First-principles data

## scandium aluminum nitride Sc₃AlN₄ (C2/m, No. 12)
PBE results
volume: 10.8 Å³/atom